First-principles data

Al vacancy diffusion along the Σ3(111)[1-10] symmetric tilt grain boundary in CsCl-type NiAl by RPBE (remark: not checked against measurements) → segregation energy from the same defect in bulk NiAl (negative if bound) -0.17 eV